Simulation summary

At the DFT (r2SCAN) level, La8AuIn2 [C2/m] shows a G-modulus of 14.5 GPa, an elastic modulus of 38.8 GPa, a Poisson coefficient of 0.33, a ρ of 7.10 g/cc, a bulk modulus −V(∂P/∂V) of 37.8 GPa and a universal anisotropic index of 0.86.
According to DFT (r2SCAN), orthorhombic IrYGe [Pnma] has a G-modulus of 71.8 GPa, an elastic modulus of 185 GPa, a Poisson coefficient of 0.29, a ρ of 10.5 g/cc, a bulk modulus −V(∂P/∂V) of 144 GPa and a universal anisotropic index of 0.36.
At the DFT (r2SCAN) level, Zr5Fe2Pd [I4/mcm] shows a G-modulus of 26.6 GPa, an elastic modulus of 73.9 GPa, a Poisson coefficient of 0.39, a ρ of 7.40 g/cc, a bulk modulus −V(∂P/∂V) of 110 GPa and a universal anisotropic index of 0.11.
According to DFT (r2SCAN), monoclinic Rh₃BaAs₂ [C2/m] has a G-modulus of 38.8 GPa, an elastic modulus of 102 GPa, a Poisson coefficient of 0.31, a ρ of 8.30 g/cc, a bulk modulus −V(∂P/∂V) of 84.7 GPa and a universal anisotropic index of 1.1.
At the DFT (r2SCAN) level, tetragonal PdK₂RbF₅ [P4/mbm] shows a G-modulus of 14.9 GPa, an elastic modulus of 38.5 GPa, a Poisson coefficient of 0.29, a ρ of 3.81 g/cc, a bulk modulus −V(∂P/∂V) of 30.8 GPa and a universal anisotropic index of 0.08.
According to DFT (r2SCAN), hexagonal Sn₇Rh₁₂Sr₂ [P6̄] has a G-modulus of 22.7 GPa, an elastic modulus of 64.6 GPa, a Poisson coefficient of 0.42, a ρ of 9.55 g/cc, a bulk modulus −V(∂P/∂V) of 140 GPa and a universal anisotropic index of 4.2.
At the DFT (r2SCAN) level, trigonal RhBa₂C₂ [P3̄m1] shows a G-modulus of 13.9 GPa, an elastic modulus of 38.7 GPa, a Poisson coefficient of 0.40, a ρ of 5.66 g/cc, a bulk modulus −V(∂P/∂V) of 55.2 GPa and a universal anisotropic index of 57.
According to r2SCAN+rVV10, In2Te3 [C2/m] has a G-modulus of 16.8 GPa, an elastic modulus of 42.3 GPa, a Poisson coefficient of 0.26, a ρ of 6.26 g/cc, a bulk modulus −V(∂P/∂V) of 29.2 GPa and a universal anisotropic index of 0.70. Experimentally, In2Te3 (α, sphalerite, F-43m) has a density of 5.79 g/cm³.
At the DFT (r2SCAN) level, hexagonal TaAgS₂ [P6₃/mmc] shows a G-modulus of 37.0 GPa, an elastic modulus of 99.1 GPa, a Poisson coefficient of 0.34, a ρ of 7.75 g/cc, a bulk modulus −V(∂P/∂V) of 99.6 GPa and a universal anisotropic index of 5.5.
According to DFT (r2SCAN), tetragonal InNiTi₂ [P4/mmm] has a G-modulus of 55.1 GPa, an elastic modulus of 144 GPa, a Poisson coefficient of 0.30, a ρ of 6.88 g/cc, a bulk modulus −V(∂P/∂V) of 121 GPa and a universal anisotropic index of 0.29.
At the r2SCAN+rVV10 level, C12H11N3O5 [P21] shows a G-modulus of 5.7 GPa, an elastic modulus of 15.1 GPa, a Poisson coefficient of 0.34, a ρ of 1.60 g/cc, a bulk modulus −V(∂P/∂V) of 13.9 GPa and a universal anisotropic index of 9.1.
At the DFT (r2SCAN) level, LaScAg [P4/nmm] shows a G-modulus of 17.1 GPa, an elastic modulus of 46.5 GPa, a Poisson coefficient of 0.36, a ρ of 5.94 g/cc, a bulk modulus −V(∂P/∂V) of 55.5 GPa and a universal anisotropic index of 0.69.
At the r2SCAN+rVV10 level, orthorhombic ZrGeTe₃Se [Cmc2₁] shows a G-modulus of 17.7 GPa, an elastic modulus of 43.4 GPa, a Poisson coefficient of 0.23, a ρ of 5.94 g/cc, a bulk modulus −V(∂P/∂V) of 22.2 GPa and a universal anisotropic index of 2.1.
At the DFT (r2SCAN) level, orthorhombic Al₂GaIr₂CoTi₃ [Amm2] shows a G-modulus of 87.7 GPa, an elastic modulus of 227 GPa, a Poisson coefficient of 0.30, a ρ of 9.00 g/cc, a bulk modulus −V(∂P/∂V) of 185 GPa and a universal anisotropic index of 0.08.
At the r2SCAN+rVV10 level, cubic Bi₂Ba₆ON [Fm3̄m] shows a G-modulus of 25.7 GPa, an elastic modulus of 64.1 GPa, a Poisson coefficient of 0.25, a ρ of 6.49 g/cc, a bulk modulus −V(∂P/∂V) of 42.3 GPa and a universal anisotropic index of 0.00.
According to DFT (r2SCAN), Ru2Rh2Pt [P-3m1] has a G-modulus of 151 GPa, an elastic modulus of 387 GPa, a Poisson coefficient of 0.28, a ρ of 14.3 g/cc, a bulk modulus −V(∂P/∂V) of 296 GPa and a universal anisotropic index of 0.29.
According to DFT (r2SCAN), rhombohedral Cu₇Pd₂Ca₃ [R3̄m] has a G-modulus of 35.0 GPa, an elastic modulus of 93.1 GPa, a Poisson coefficient of 0.33, a ρ of 6.61 g/cc, a bulk modulus −V(∂P/∂V) of 91.1 GPa and a universal anisotropic index of 0.09.
At the r2SCAN+U level, monoclinic VHf₂Ba₃O₉ [C2/m] shows a G-modulus of 107 GPa, an elastic modulus of 265 GPa, a Poisson coefficient of 0.24, a ρ of 7.74 g/cc, a bulk modulus −V(∂P/∂V) of 166 GPa and a universal anisotropic index of 0.02.
At the DFT (r2SCAN) level, monoclinic Cu₃K₂P₄O₁₂F₄ [P2₁/c] shows a G-modulus of 22.5 GPa, an elastic modulus of 55.8 GPa, a Poisson coefficient of 0.24, a ρ of 3.43 g/cc, a bulk modulus −V(∂P/∂V) of 34.4 GPa and a universal anisotropic index of 0.61.
According to DFT (r2SCAN), Mg6IrAu5 [Cmmm] has a G-modulus of 27.7 GPa, an elastic modulus of 76.2 GPa, a Poisson coefficient of 0.37, a ρ of 10.8 g/cc, a bulk modulus −V(∂P/∂V) of 100 GPa and a universal anisotropic index of 9.9.
According to DFT (r2SCAN), Ba2SrLaO4 [P2/m] has a G-modulus of 48.5 GPa, an elastic modulus of 124 GPa, a Poisson coefficient of 0.28, a ρ of 6.19 g/cc, a bulk modulus −V(∂P/∂V) of 91.9 GPa and a universal anisotropic index of 0.06.
At the DFT (r2SCAN) level, Sr2PdMoO6 [C2/m] shows a G-modulus of 39.9 GPa, an elastic modulus of 108 GPa, a Poisson coefficient of 0.36, a ρ of 5.79 g/cc, a bulk modulus −V(∂P/∂V) of 117 GPa and a universal anisotropic index of 3.3.
At the DFT (r2SCAN) level, tetragonal InCuAg₂S₄ [I4̄] shows a G-modulus of 11.3 GPa, an elastic modulus of 32.1 GPa, a Poisson coefficient of 0.42, a ρ of 4.93 g/cc, a bulk modulus −V(∂P/∂V) of 67.2 GPa and a universal anisotropic index of 2.8.
According to DFT (r2SCAN), monoclinic AuPd₄Sb [C2/m] has a G-modulus of 32.0 GPa, an elastic modulus of 90.0 GPa, a Poisson coefficient of 0.41, a ρ of 12.7 g/cc, a bulk modulus −V(∂P/∂V) of 163 GPa and a universal anisotropic index of 2.7.